Calculated properties

We ran WC on Sr4Al2Ge2BiAs (Pm) and found that its formation energy is -0.6 eV/atom.